Computed values

aluminum-doped Hf<sub>0.75</sub>Zr<sub>0.25</sub>O<sub>2</sub> in the polar Pca2_1 phase, Al on 6.25% of cation sites with compensating V_O on 1.56% of O sites, zero pressure, one Hf<sub>23</sub>Zr<sub>7</sub>Al<sub>2</sub>O<sub>63</sub> SQS by DFT-LDA (remark: not checked against measurements) => a lattice parameter 5.175 Å, unit-cell parameter b 4.967 Å, unit-cell edge c 4.995 Å
RuSi (No. 221), dissolved Os, rich limits from the elemental reference phases or the onset of spontaneous vacancy formation, neglecting secondary compound phases by RPBE on r²SCAN geometries (remark: the same calculation in r2SCAN missed its lab check; may not be converged with the cell's size; this route is in doubt) => equilibrium E<sub>a</sub> for Si-vacancy-assisted diffusion from the ground-state site, Ru-rich 4.70 eV, activation energy for Si-vacancy-mediated diffusion at equilibrium under Si-rich conditions, referenced to the most stable site 6.11 eV
alpha-quartz SiO<sub>2</sub> (No. 154), pair made of aluminum on the silicon site and carbon on the silicon site (Al<sub>Si</sub>–C<sub>Si</sub>), overall spin moment 1 μB when the defect charge is 0, 0 μB when it is -1 by HSE06 hybrid DFT (remark: the carrier changes its orbital on the way; one vibration describes it poorly; such barriers missed their lab check, and real ones can be far lower) => Marcus-theory energy barrier to hole capture, initial charge -1 0.00 eV
β-Ga<sub>2</sub>O<sub>3</sub>(010) surface without terminating groups, etch step Cl2(g) → Cl (on 1 O) + Cl (on 2 Ga), with the surface's O-Ga formed (Cl2 breaking its Cl-Cl bond), cell area 1.37 nm² by transition-state theory on HSE06-D3(BJ)//r²SCAN+rVV10 (remark: not checked against measurements; the surface is metastable, as it has a lower form) => log10 of the reaction rate per free site in s⁻¹ from the gas phase at 1 Torr and 600 °C 4.2, log₁₀ of the surface reaction rate constant k (s⁻¹) from the adsorbed state at 25 °C 8.9, log₁₀ of the surface reaction rate constant k (s⁻¹) from the adsorbed state at 250 °C 10.2, log₁₀ of the surface reaction rate constant k (s⁻¹) from the adsorbed state at 600 °C 11.0
reaction Ti(CH3NCH2)(N(CH3)2)3* → Ti(N(CH3)2)3* + CH3NCH2* on Si/Ti-terminated C54-TiSi2(131) (axes a < b < c) by RPBE//rev-vdW-DF2 => activation energy from the adsorbed reactant 0.25 eV
the reaction Ru(chd)(CO)3* → Ru(CO)3* + chd* on Ru(0001), chd: 1,3-cyclohexadiene by harmonic transition-state theory on rev-vdW-DF2 (remark: this method missed its lab check on barriers; a ligand is bound by another atom than usual; only an estimate, as no saddle converged) => 300 °C reverse rate constant per site at unit coverages, log10(k/s⁻¹) -6.1
Si(100)-(2×1):Cl with Cl–Si–Si–Cl dimers, surface Si atom (bonded to 3 Si, and to O of the adsorbate; 1.8 Å below the adsorbate-free surface's top heavy atom) beside reacted Ti(OMe)4 (turned into C4H12ClO4Ti (with Cl from the slab, on Si)), adsorbed at a surface density of 0.85 × 10¹⁴ per cm² by r²SCAN+rVV10 (remark: other products may be lower) => shortest Si-Si bond distance 2.36 Å, longest Si–Si bond length 2.42 Å, r(Si_surf–O_ads) 1.69 Å
anatase TiO<sub>2</sub> (No. 141), chromium on the titanium site (Cr<sub>Ti</sub>), overall spin moment 2 μB when the defect charge is 0, 3 μB when it is -1 by DD-r²SCAN => generalized coordinate change ΔQ, charge states 0/-1 1.73 amu^½ Å, maximum atomic displacement between charge states 0 and -1 0.12 Å
amorphous In-Ga-Zn-O (In:Ga:Zn = 1:3:6), 84 O atoms, defect-free, melt-quenched sample 6 by r2SCAN meta-GGA (remark: not checked against measurements; a learned potential made the glass) => standard deviation of the initial-state O 1s core-level shift across atoms 0.38 eV, min. O 1s ΔE<sub>B</sub> (initial state, vs. mean) -0.65 eV, highest initial-state O 1s binding energy minus the mean for the same atoms 1.05 eV
dissociation of adsorbed Si<sub>3</sub>H<sub>8</sub> into adsorbed SiH<sub>3</sub>SiHSiH<sub>3</sub> and adsorbed H on Ni-terminated δ-Ni<sub>2</sub>Si(100), axes ordered b < a < c, at a PF<sub>3</sub> precoverage of 2.9 nm⁻², supercell area of 1.05 nm² by rev-vdW-DF2 (remark: this method missed its lab check on clean surfaces' barriers; the layer rearranges into a higher form than its reference, and a lower one may exist) => energy of the activated complex relative to the reactant in the gas phase -2.95 eV, difference in gas-referenced transition-state energy between the covered and clean surfaces (covered − clean) 0.05 eV
monoclinic ZrO<sub>2</sub>, pair made of chlorine on the oxygen site and lanthanum on the zirconium site (Cl<sub>O</sub>–La<sub>Zr</sub>), charge-state-specific ground-state geometry by DD-r²SCAN (remark: not checked against measurements) => relaxation volume ΔV<sub>rel</sub> of the -1 charge state, Fermi energy at the valence band edge 17.5 Å^3, relaxation volume (charge state -1, electron reservoir at the CBM) 17.2 Å^3
hexagonal La2O3 (P-3m1), Si on La's site next to interstitial O, charge +2, spin 1/2, about Cs symmetry, nucleus: La with 7 O at 2.31 to 2.73 Å, 3.3 Å from the atom with the most spin, mean of 2 alike by r²SCAN on HSE06 geometries (remark: the isotropic part lacks core polarization) => isotropic hyperfine constant a<sub>iso</sub> of ¹³⁹La 0.85 MHz, anisotropic ¹³⁹La hyperfine coupling constant b (A∥ = a + 2b) 3.95 MHz
amorphous ternary oxide containing indium and zinc in a mole ratio of 1 to 2, In atom (bonded to 5 O; to 4 O without the defect; 3.22 Å from the defect) at an O vacancy (charge +2; the missing O was bonded to 1 In and 3 Zn; nearest metals Zn at 1.6 Å, Zn at 2.2 Å, Zn at 2.2 Å, In at 3.2 Å and In at 3.3 Å) by r2SCAN meta-GGA (remark: such values missed their lab check, which had only other elements; a learned potential made the glass; includes a lasting rearrangement of the glass) => nuclear quadrupole interaction constant C_Q(¹¹⁵In) 188 MHz, quadrupole asymmetry parameter η 0.38
amorphous ternary oxide containing indium and gallium in a mole ratio of 1 to 2, O atom (bonded to 3 Ga; 2.89 Å from the defect) at an O vacancy (charge 0; the missing O was bonded to 3 Ga; nearest metals Ga at 1.5 Å, In at 2.2 Å, Ga at 2.8 Å, Ga at 2.9 Å and Ga at 3.4 Å) by LAK on r²SCAN geometries (remark: such values missed their lab check; a learned potential made the glass) => ¹⁷O C_Q 5.02 MHz
amorphous ZrO2 between TiN(001) electrodes with 5.2 more O per nm², Zr atom (bonded to 5 O at 2.06 to 2.33 Å and 2 N at 2.09 to 2.73 Å; bonded to the added N; 2.7 Å into the amorphous ZrO2 from the electrode's outer plane) at N on O's site (2.0 Å into the amorphous ZrO2 from the electrode's outer plane) in a stack by PBEsol ΔSCF on r²SCAN geometries (remark: atoms' shifts narrowly missed their lab check; one small model of the interface) => defect-induced shift in the Zr 3d binding energy of the same atom -0.40 eV, initial-state Zr 3d binding energy shift relative to the same atom in the defect-free structure -0.38 eV, final-state relaxation contribution to the Zr 3d BE shift vs. the same atom with no defect -0.02 eV
a-Si:H with 10 at.% H (H<sub>12</sub>Si<sub>108</sub> model), reaction Si-H + H2S → Si-SH + H2 of one molecule with one Si-H bond, minimum encountered when sampling such bonds by PBE0-D3(BJ) on r²SCAN+rVV10 geometries (remark: the same calculation in r2SCAN+rVV10 missed its lab check on reaction energies; a learned potential made the glass; some cells of the glass have a lower form) => E<sub>products</sub> − E<sub>reactants</sub> (free molecule and empty glass as reactants, byproduct removed to the gas phase) -0.76 eV